Relaxed structures from a DFT study of these cases:
- a Si vacancy with added 2 H near the interface of nitrided SiO2 on 4H-SiC(11-20)
- a Si vacancy near the interface of nitrided SiO2 on 4H-SiC(11-20)

They can include metastable forms and reference structures, such as a clean host or a free molecule. Learned potentials proposed many of the starting structures, and made any amorphous part.

A periodic cell (C68H6N12O60Si106, charge +4), relaxed in r2SCAN:
252
Lattice="10.6618 0 0 0 10.0772 0 0.2082 1.0451 27.3764" pbc="T T T"
Si 2.631 0.171 0.584
C 2.724 2.127 0.558
Si 0.951 2.876 0.619
Si 8.017 0.392 0.712
Si 9.951 5.383 0.662
Si 6.191 7.813 0.694
C 6.302 9.684 0.699
Si 6.271 2.847 0.765
N 0.873 4.637 0.848
Si 4.589 5.281 0.762
Si 0.931 7.841 0.756
N 7.855 2.142 0.907
N 6.212 4.599 0.893
N 4.623 7.031 0.912
N 10.009 7.131 0.9
N 1.004 9.602 0.855
C 0.043 2.122 2.131
C 8.936 4.66 2.118
C 7.203 7.165 2.149
C 3.617 9.653 2.129
Si 0.072 0.235 2.157
Si 5.373 0.258 2.186
C 5.349 2.14 2.242
Si 3.584 2.738 2.185
Si 8.915 2.771 2.157
C 3.583 4.634 2.216
Si 1.821 5.267 2.183
Si 7.168 5.278 2.178
C 1.872 7.147 2.216
Si 3.642 7.748 2.194
Si 8.977 7.793 2.163
C 8.961 9.693 2.158
Si 2.719 0.21 3.694
Si 8.069 0.24 3.716
C 2.697 2.109 3.729
C 8.065 2.14 3.748
Si 0.922 2.743 3.702
Si 6.274 2.757 3.743
C 0.936 4.635 3.745
Si 4.496 5.265 3.742
Si 9.824 5.273 3.701
C 9.832 7.173 3.746
Si 0.957 7.785 3.735
Si 6.297 7.79 3.711
C 0.94 9.677 3.743
C 6.287 9.68 3.732
C 6.285 4.65 3.755
C 4.518 7.165 3.769
Si 0.061 0.23 5.264
Si 5.392 0.229 5.252
C 0.053 2.122 5.278
C 5.382 2.12 5.291
Si 3.602 2.74 5.256
Si 8.944 2.749 5.265
C 3.606 4.629 5.292
C 8.941 4.638 5.269
Si 1.83 5.261 5.261
Si 7.168 5.267 5.263
C 1.846 7.158 5.289
C 7.18 7.163 5.279
Si 3.619 7.787 5.272
Si 8.954 7.79 5.26
C 3.615 9.674 5.274
C 8.947 9.676 5.281
C 2.72 2.12 6.831
C 8.049 2.119 6.829
Si 0.944 2.744 6.796
Si 6.274 2.742 6.799
C 0.947 4.632 6.825
C 6.274 4.63 6.822
Si 4.499 5.259 6.805
Si 9.838 5.263 6.784
C 4.51 7.158 6.843
C 9.848 7.157 6.816
Si 0.96 7.785 6.798
Si 6.276 7.79 6.778
C 0.95 9.671 6.837
C 6.278 9.671 6.827
Si 2.721 10.307 6.798
Si 8.056 10.307 6.795
Si 8.942 2.736 8.337
Si 7.174 5.246 8.317
Si 1.836 5.259 8.336
C 7.195 7.141 8.349
Si 3.618 7.793 8.344
Si 8.968 7.784 8.313
Si 5.377 10.302 8.33
C 5.382 2.116 8.368
C 10.716 2.118 8.365
Si 3.603 2.745 8.353
C 3.612 4.634 8.373
C 8.944 4.623 8.351
C 1.854 7.156 8.367
C 3.607 9.675 8.386
C 8.945 9.666 8.368
Si 10.721 10.306 8.351
Si 6.274 7.791 9.782
C 2.711 2.132 9.938
C 8.041 2.108 9.909
Si 0.93 2.739 9.887
Si 6.267 2.721 9.88
C 0.947 4.628 9.901
C 6.273 4.635 9.885
Si 9.841 5.242 9.855
Si 4.495 5.258 9.885
C 9.856 7.139 9.869
Si 0.98 7.788 9.876
C 6.286 9.644 9.928
C 0.937 9.672 9.942
Si 2.712 10.317 9.906
Si 8.054 10.299 9.873
C 4.543 7.157 9.956
Si 8.976 7.746 11.348
C 5.38 2.095 11.441
Si 8.908 2.714 11.435
C 8.932 4.625 11.433
Si 7.176 5.235 11.37
Si 1.832 5.26 11.413
C 1.871 7.173 11.438
Si 5.362 10.255 11.433
C 10.689 2.111 11.453
Si 3.588 2.755 11.469
C 3.628 4.676 11.464
Si 3.66 7.825 11.464
C 8.902 9.632 11.463
C 3.583 9.694 11.495
Si 10.71 10.295 11.47
Si 9.824 5.256 12.943
C 9.837 7.163 12.934
Si 7.988 10.266 12.949
C 7.978 2.081 13.033
Si 0.876 2.725 13.005
Si 6.231 2.751 12.954
C 0.913 4.625 12.969
C 6.257 4.672 12.967
Si 4.501 5.325 13.004
Si 0.99 7.798 12.954
C 6.242 9.472 13.037
Si 2.696 10.347 13.041
C 2.657 2.153 13.083
C 4.741 7.28 13.122
C 0.924 9.678 13.111
C 6.107 7.961 13.367
N 7.12 7.293 14.027
N 2.041 7.11 14.206
N 10.549 2.033 14.338
N 5.223 2.144 14.262
N 3.49 4.68 14.336
Si 8.853 7.796 14.341
Si 1.837 5.371 14.389
Si 7.162 5.389 14.391
N 8.954 9.607 14.421
Si 5.332 10.471 14.438
Si 8.944 2.763 14.529
Si 3.636 2.901 14.504
C 8.923 4.69 14.52
Si 3.561 7.86 14.488
C 3.638 9.696 14.579
Si 10.681 10.389 14.608
H 8.405 9.873 15.254
H 3.113 10.063 15.472
O 6.422 10.157 15.588
O 0.833 5.266 15.687
O 9.385 7.106 15.702
H 8.375 2.261 15.801
O 6.392 5.157 15.774
Si 9.881 5.517 15.93
O 3.186 2.594 16.042
O 4.053 7.171 16.011
H 3.856 6.187 16.081
O 0.417 9.909 16.105
O 4.168 4.795 17.107
Si 6.371 10.06 17.2
Si 5.783 5.102 17.268
O 9.476 5.101 17.413
Si 3.325 3.416 17.467
O 5.061 9.145 17.484
Si 4.635 7.625 17.628
O 7.741 9.372 17.606
O 6.292 1.446 17.775
O 5.859 6.616 17.833
Si 0.533 10.019 17.776
O 0.433 1.507 18.085
O 1.875 3.671 18.069
O 6.471 4.001 18.173
O 1.952 9.432 18.27
O 3.385 7.335 18.549
O 4.225 2.673 18.576
O 10.048 9.197 18.562
Si 5.833 2.623 18.768
Si 0.934 2.726 19.028
Si 9.832 5.073 19.019
Si 8.505 9.316 19.06
O 0.388 6.103 19.314
O 10.283 3.574 19.408
Si 2.699 8.55 19.427
O 7.842 8.048 19.788
O 8.557 5.532 19.895
O 8.247 10.645 19.932
O 3.965 9.319 20.046
O 6.349 2.401 20.241
O 1.81 2.204 20.257
O 1.721 7.964 20.546
Si 0.605 6.817 20.777
Si 8.376 6.892 20.799
Si 7.215 1.247 21.009
O 9.844 7.446 21.227
O 6.14 10.183 21.426
Si 4.559 9.808 21.493
O 3.739 1.078 21.779
Si 2.337 1.867 21.753
O 0.994 5.72 21.886
O 7.401 6.643 22.032
O 8.067 1.978 22.153
O 1.175 0.979 22.445
O 4.294 8.608 22.526
O 2.633 3.199 22.613
O 9.68 4.121 22.654
O 6.995 4.231 22.942
Si 8.323 3.302 23.08
Si 10.831 5.165 23.184
Si 6.805 5.802 23.313
O 5.271 6.316 23.558
Si 4.927 7.896 23.843
O 10.157 6.386 23.961
O 6.383 8.548 24.037
Si 1.005 10.854 24.051
Si 2.31 3.41 24.192
O 1.214 4.578 24.252
O 10.113 10.736 24.401
O 1.894 9.601 24.509
O 8.577 2.81 24.604
O 7.671 6.001 24.671
O 1.628 2.075 24.794
O 8.877 8.278 25.048
O 7.544 10.541 25.019
O 3.607 3.736 25.078
Si 9.082 6.679 25.112
O 3.996 8.236 25.128
Si 8.888 1.338 25.193
Si 7.418 8.949 25.186
Si 2.834 9.182 25.753
Si 4.049 3.987 26.604
O 9.528 6.126 26.571
O 6.889 8.395 26.608
O 3.385 10.494 26.608
O 9.182 1.297 26.78
O 5.598 3.464 26.825
H 0.403 3.604 26.772
O 4.111 5.615 26.84
O 1.882 8.37 26.785
H 5.971 11.079 27.185

A periodic cell (C68H6N12O60Si106, charge +4), relaxed in r2SCAN:
252
Lattice="10.6618 0 0 0 10.0772 0 0.2082 1.0451 27.3764" pbc="T T T"
Si 2.632 0.172 0.584
C 2.726 2.129 0.559
Si 0.952 2.879 0.62
Si 8.017 0.394 0.715
Si 9.953 5.386 0.662
Si 6.193 7.816 0.694
C 6.303 9.687 0.698
Si 6.273 2.851 0.766
N 0.875 4.64 0.848
Si 4.59 5.285 0.763
Si 0.932 7.843 0.758
N 7.856 2.144 0.906
N 6.213 4.603 0.893
N 4.624 7.035 0.911
N 10.009 7.134 0.899
N 1.005 9.604 0.853
C 0.044 2.126 2.131
C 8.936 4.665 2.116
C 7.204 7.17 2.148
C 3.618 9.657 2.128
Si 0.073 0.239 2.156
Si 5.374 0.262 2.186
C 5.35 2.144 2.242
Si 3.585 2.742 2.186
Si 8.916 2.775 2.157
C 3.584 4.639 2.216
Si 1.822 5.272 2.184
Si 7.168 5.283 2.178
C 1.873 7.152 2.217
Si 3.643 7.752 2.194
Si 8.978 7.798 2.164
C 8.962 9.697 2.158
Si 2.719 0.216 3.693
Si 8.07 0.245 3.715
C 2.697 2.114 3.728
C 8.066 2.146 3.747
Si 0.922 2.749 3.703
Si 6.275 2.763 3.743
C 0.936 4.641 3.744
Si 4.496 5.27 3.742
Si 9.825 5.279 3.701
C 9.832 7.178 3.746
Si 0.957 7.791 3.735
Si 6.297 7.795 3.711
C 0.94 9.682 3.742
C 6.288 9.686 3.731
C 6.285 4.656 3.754
C 4.519 7.171 3.769
Si 0.061 0.237 5.263
Si 5.392 0.236 5.252
C 0.053 2.128 5.278
C 5.382 2.127 5.29
Si 3.602 2.746 5.256
Si 8.943 2.756 5.265
C 3.606 4.635 5.292
C 8.941 4.645 5.268
Si 1.83 5.268 5.261
Si 7.168 5.274 5.262
C 1.845 7.165 5.289
C 7.179 7.17 5.279
Si 3.619 7.794 5.271
Si 8.954 7.797 5.26
C 3.615 9.68 5.273
C 8.946 9.683 5.279
C 2.719 2.128 6.83
C 8.049 2.128 6.827
Si 6.274 2.748 6.799
Si 0.943 2.752 6.796
C 0.946 4.64 6.824
C 6.273 4.637 6.819
Si 4.498 5.268 6.804
Si 9.837 5.272 6.784
C 4.509 7.166 6.842
C 9.846 7.166 6.817
Si 0.958 7.794 6.797
Si 6.276 7.798 6.778
C 0.949 9.68 6.834
C 6.278 9.679 6.826
Si 2.721 10.315 6.796
Si 8.057 10.315 6.793
Si 8.941 2.746 8.338
Si 1.834 5.268 8.335
Si 7.173 5.255 8.313
C 7.193 7.15 8.348
Si 3.615 7.803 8.342
Si 8.966 7.797 8.315
Si 5.378 10.308 8.331
Si 10.72 10.316 8.349
C 5.381 2.123 8.368
C 10.716 2.128 8.365
Si 3.602 2.753 8.351
C 3.61 4.643 8.371
C 8.943 4.634 8.351
C 1.852 7.165 8.365
C 3.607 9.684 8.383
C 8.944 9.678 8.362
Si 6.274 7.796 9.786
C 2.71 2.144 9.937
C 8.04 2.12 9.908
Si 0.926 2.749 9.889
Si 6.268 2.73 9.877
C 0.946 4.639 9.901
C 6.268 4.643 9.879
Si 4.493 5.269 9.881
Si 9.84 5.256 9.856
C 9.853 7.152 9.873
Si 0.98 7.803 9.874
C 0.938 9.685 9.937
C 6.289 9.651 9.928
Si 2.712 10.328 9.902
Si 8.058 10.308 9.874
C 4.539 7.167 9.953
Si 7.18 5.281 11.343
C 5.375 2.103 11.443
Si 8.905 2.725 11.438
C 8.929 4.642 11.432
Si 1.826 5.273 11.412
C 1.867 7.185 11.437
Si 9.009 7.786 11.365
C 8.893 9.657 11.448
Si 5.374 10.257 11.438
C 10.688 2.126 11.455
Si 3.586 2.768 11.465
C 3.625 4.689 11.463
Si 3.652 7.844 11.453
C 3.588 9.71 11.49
Si 10.708 10.305 11.471
Si 6.246 2.769 12.929
Si 9.828 5.288 12.934
Si 0.977 7.828 12.948
C 7.979 2.097 13.033
Si 0.862 2.728 13.018
C 0.911 4.637 12.974
C 6.254 4.699 12.951
Si 4.492 5.351 12.994
C 9.827 7.178 12.954
C 6.254 9.478 13.046
Si 8.039 10.255 13.017
Si 2.688 10.364 13.029
C 2.656 2.171 13.078
C 4.737 7.301 13.123
C 0.933 9.701 13.102
C 6.095 7.98 13.385
N 7.106 7.303 14.086
N 2.038 7.136 14.2
N 10.54 2.041 14.349
N 5.249 2.224 14.294
N 3.493 4.707 14.347
Si 7.216 5.452 14.297
Si 1.83 5.399 14.384
Si 8.874 7.91 14.387
N 8.994 9.624 14.359
Si 5.344 10.505 14.437
Si 8.943 2.768 14.528
Si 3.617 2.925 14.487
C 8.924 4.722 14.519
Si 3.546 7.905 14.461
C 3.643 9.737 14.567
Si 10.595 10.36 14.603
H 6.102 3.886 15.475
H 3.103 10.1 15.451
O 6.423 10.213 15.58
O 6.332 4.818 15.736
O 0.837 5.292 15.693
O 9.395 7.135 15.721
H 8.342 2.334 15.808
Si 9.885 5.556 15.928
O 3.194 2.608 16.036
O 4.03 7.221 16
H 3.777 6.261 16.073
O 0.445 9.883 16.084
O 4.142 4.787 17.167
Si 6.439 10.097 17.174
Si 5.727 5.074 17.352
O 9.464 5.096 17.399
Si 3.304 3.378 17.482
O 5.119 9.183 17.483
O 5.95 6.633 17.607
Si 4.699 7.667 17.57
O 7.764 9.372 17.625
Si 0.556 9.95 17.743
O 6.358 1.49 17.757
O 0.494 1.432 18.103
O 1.863 3.637 18.083
O 1.973 9.314 18.219
O 6.442 4.021 18.269
O 4.229 2.624 18.566
O 3.537 7.307 18.575
O 10.073 9.158 18.571
Si 5.832 2.586 18.801
Si 0.926 2.675 19.036
Si 9.832 5.029 19.003
Si 8.531 9.29 19.066
O 0.41 6.029 19.309
O 10.254 3.513 19.368
Si 2.742 8.5 19.41
O 7.86 8.014 19.781
O 8.568 5.499 19.891
O 3.952 9.338 20.048
O 8.266 10.608 19.96
O 1.811 2.205 20.278
O 6.34 2.35 20.268
O 1.772 7.878 20.514
Si 0.632 6.76 20.762
Si 8.4 6.864 20.794
Si 7.227 1.202 21.032
O 9.877 7.411 21.202
O 6.144 10.145 21.441
Si 4.555 9.797 21.502
O 3.753 1.077 21.796
Si 2.345 1.859 21.769
O 1.006 5.678 21.889
O 7.427 6.623 22.031
O 8.068 1.954 22.169
O 1.184 0.966 22.456
O 4.285 8.59 22.526
O 2.637 3.192 22.627
O 9.68 4.101 22.651
O 6.997 4.217 22.939
Si 8.324 3.286 23.086
Si 10.83 5.143 23.188
Si 6.814 5.79 23.311
O 5.28 6.307 23.548
Si 4.928 7.884 23.843
O 10.155 6.373 23.951
O 6.382 8.541 24.035
Si 1.011 10.842 24.062
Si 2.311 3.4 24.205
O 1.203 4.559 24.266
O 10.118 10.731 24.407
O 1.899 9.587 24.514
O 8.579 2.804 24.61
O 7.676 5.988 24.671
O 1.639 2.061 24.806
O 8.876 8.269 25.037
O 7.548 10.534 25.014
O 3.608 3.738 25.083
Si 9.086 6.671 25.108
O 4 8.225 25.13
Si 8.891 1.331 25.197
Si 7.42 8.943 25.183
Si 2.841 9.174 25.76
Si 4.051 3.99 26.608
O 9.536 6.126 26.567
O 6.893 8.395 26.608
O 3.389 10.489 26.61
O 9.182 1.292 26.783
O 5.6 3.467 26.826
H 0.405 3.606 26.773
O 4.113 5.618 26.84
O 1.886 8.365 26.79
H 5.972 11.083 27.184

A periodic cell (C68H6N12O60Si106, charge +3, net moment 1 μB), relaxed in r2SCAN:
252
Lattice="10.6618 0 0 0 10.0772 0 0.2082 1.0451 27.3764" pbc="T T T"
Si 2.638 0.171 0.585
C 2.73 2.129 0.559
Si 0.956 2.879 0.622
Si 8.021 0.398 0.713
Si 9.955 5.385 0.664
Si 6.198 7.816 0.697
C 6.307 9.688 0.7
Si 6.274 2.852 0.77
Si 4.593 5.285 0.765
Si 0.939 7.842 0.759
N 7.858 2.148 0.912
N 0.879 4.64 0.852
N 6.216 4.603 0.897
N 4.628 7.035 0.913
N 10.015 7.134 0.901
N 1.01 9.603 0.854
C 0.048 2.126 2.133
C 8.94 4.666 2.122
C 3.622 9.658 2.13
Si 0.078 0.238 2.159
Si 5.378 0.263 2.189
C 5.353 2.145 2.245
Si 3.588 2.742 2.188
Si 8.919 2.776 2.163
C 3.587 4.639 2.218
Si 1.825 5.272 2.188
Si 7.172 5.284 2.183
C 1.877 7.152 2.221
C 7.208 7.17 2.151
Si 3.647 7.752 2.198
Si 8.982 7.798 2.167
C 8.966 9.698 2.157
Si 2.723 0.217 3.697
Si 8.074 0.246 3.72
C 2.701 2.115 3.729
Si 0.926 2.749 3.708
Si 6.278 2.764 3.749
C 0.941 4.641 3.748
Si 4.5 5.271 3.746
Si 9.829 5.28 3.708
C 9.835 7.18 3.749
Si 0.961 7.791 3.74
Si 6.302 7.795 3.716
C 0.943 9.683 3.744
C 6.291 9.687 3.733
C 8.07 2.147 3.752
C 6.29 4.657 3.759
C 4.522 7.172 3.77
Si 0.064 0.237 5.269
Si 5.396 0.237 5.258
C 0.057 2.129 5.28
C 5.387 2.129 5.294
Si 3.606 2.748 5.26
Si 8.947 2.757 5.273
C 3.612 4.638 5.294
C 8.947 4.646 5.275
Si 1.835 5.269 5.268
Si 7.173 5.277 5.271
C 1.848 7.166 5.292
C 7.183 7.172 5.278
Si 3.623 7.795 5.276
Si 8.956 7.796 5.267
C 3.617 9.682 5.272
C 8.949 9.683 5.284
C 2.724 2.131 6.83
C 8.054 2.128 6.834
Si 0.948 2.753 6.803
Si 6.278 2.752 6.808
C 0.953 4.641 6.829
C 6.282 4.641 6.828
Si 4.506 5.272 6.809
Si 9.843 5.271 6.795
C 4.514 7.17 6.839
C 9.847 7.166 6.823
Si 0.96 7.793 6.805
Si 6.285 7.795 6.787
C 0.95 9.68 6.837
C 6.28 9.68 6.827
Si 2.723 10.316 6.799
Si 8.057 10.315 6.803
Si 1.845 5.269 8.344
Si 7.182 5.264 8.331
C 7.185 7.163 8.348
Si 3.623 7.801 8.347
Si 8.963 7.789 8.327
Si 5.383 10.315 8.335
C 5.387 2.127 8.37
C 10.72 2.126 8.368
Si 8.946 2.744 8.35
Si 3.61 2.76 8.354
C 3.624 4.649 8.372
C 8.952 4.633 8.36
C 1.857 7.166 8.364
C 3.607 9.688 8.378
C 8.941 9.673 8.374
Si 10.717 10.314 8.355
Si 6.291 7.792 9.82
C 8.046 2.111 9.919
C 2.718 2.153 9.931
Si 0.934 2.747 9.895
Si 6.275 2.75 9.879
C 0.963 4.634 9.908
C 6.291 4.645 9.897
Si 9.853 5.243 9.875
Si 4.512 5.277 9.888
C 9.862 7.145 9.878
C 4.538 7.18 9.946
Si 0.971 7.791 9.869
C 0.929 9.678 9.936
C 6.276 9.664 9.93
Si 2.695 10.341 9.889
Si 8.051 10.304 9.889
N 7.314 7.069 11.253
C 5.387 2.161 11.45
C 8.952 4.601 11.447
Si 7.204 5.211 11.391
Si 1.856 5.262 11.426
C 1.851 7.173 11.433
Si 9.032 7.756 11.383
Si 3.587 7.863 11.4
Si 5.314 10.353 11.377
C 10.701 2.108 11.456
Si 8.919 2.7 11.456
Si 3.591 2.792 11.469
C 3.663 4.703 11.463
C 8.903 9.625 11.475
C 3.562 9.727 11.467
Si 10.703 10.294 11.479
H 6.827 7.415 12.133
C 9.861 7.117 12.938
Si 0.893 2.714 13.014
Si 6.26 2.794 13
C 0.967 4.619 12.984
C 6.345 4.748 13.016
Si 9.879 5.214 12.955
Si 4.554 5.357 13.01
Si 0.987 7.774 12.98
C 6.124 9.581 13.02
Si 7.985 10.217 12.986
Si 2.67 10.374 13.024
C 7.988 2.052 13.06
C 2.67 2.174 13.058
C 4.609 7.381 13.088
C 5.729 8.224 13.055
C 0.915 9.654 13.093
N 2.011 7.115 14.249
N 10.575 1.956 14.326
N 5.227 2.202 14.287
N 3.549 4.695 14.299
Si 1.92 5.371 14.42
N 8.916 9.467 14.435
Si 3.64 2.939 14.493
Si 7.372 5.411 14.496
Si 8.883 7.524 14.46
Si 5.254 10.537 14.466
Si 8.995 2.7 14.557
C 9.069 4.589 14.566
Si 3.505 7.92 14.596
C 3.567 9.772 14.557
Si 10.662 10.311 14.6
H 8.404 9.738 15.286
H 3.031 10.16 15.434
O 6.358 10.122 15.566
O 1.003 5.096 15.744
H 8.42 2.183 15.82
O 6.475 5.107 15.788
O 9.752 7.018 15.755
O 4.172 7.367 15.942
O 3.134 2.596 16.001
Si 10.066 5.397 15.979
O 0.41 9.87 16.101
O 4.177 4.731 17.102
Si 5.754 5.112 17.241
Si 6.39 10.053 17.191
Si 3.344 3.382 17.447
O 9.586 4.958 17.434
Si 4.626 7.635 17.493
O 7.788 9.364 17.544
O 5.119 9.171 17.613
O 6.417 1.47 17.712
O 5.85 6.624 17.784
Si 0.542 9.987 17.767
O 0.419 1.474 18.092
O 1.909 3.61 18.108
O 6.451 4.029 18.191
O 1.969 9.439 18.259
O 4.255 2.556 18.497
O 3.414 7.354 18.496
O 10.071 9.152 18.56
Si 5.863 2.609 18.709
Si 0.972 2.66 19.047
Si 9.888 4.995 19.045
Si 8.518 9.275 19.014
O 0.428 6.048 19.321
Si 2.734 8.532 19.388
O 10.346 3.516 19.5
O 7.867 7.998 19.738
O 8.6 5.479 19.893
O 8.249 10.591 19.909
O 3.943 9.339 20.07
O 6.349 2.353 20.197
O 1.861 2.105 20.258
O 1.748 7.942 20.51
Si 0.638 6.8 20.758
Si 8.403 6.858 20.762
Si 7.221 1.216 20.971
O 9.866 7.416 21.205
O 6.155 10.159 21.434
Si 4.572 9.787 21.499
Si 2.364 1.824 21.766
O 3.77 1.052 21.866
O 1.026 5.723 21.897
O 7.429 6.625 22.009
O 8.082 1.966 22.108
O 1.184 0.955 22.462
O 4.314 8.576 22.527
O 2.629 3.177 22.611
O 9.694 4.119 22.641
O 7.011 4.215 22.922
Si 8.339 3.282 23.041
Si 0.186 5.159 23.174
Si 6.831 5.788 23.287
O 5.298 6.296 23.556
Si 4.945 7.874 23.841
O 10.182 6.378 23.966
O 6.399 8.528 24.044
Si 1.021 10.836 24.063
Si 2.315 3.393 24.188
O 1.214 4.556 24.253
O 10.132 10.713 24.424
O 1.911 9.583 24.522
O 8.591 2.788 24.568
O 7.694 5.984 24.653
O 1.645 2.058 24.807
O 7.556 10.527 25.022
O 3.609 3.733 25.078
Si 9.097 6.664 25.107
O 4.017 8.22 25.134
O 8.889 8.264 25.055
Si 8.898 1.329 25.186
Si 7.432 8.935 25.189
Si 2.856 9.168 25.76
Si 4.052 3.989 26.602
O 9.534 6.119 26.574
O 6.901 8.392 26.616
O 3.399 10.486 26.615
O 9.181 1.313 26.777
O 5.602 3.468 26.828
H 0.409 3.608 26.774
O 4.116 5.616 26.841
O 1.9 8.363 26.796
H 5.976 11.081 27.185
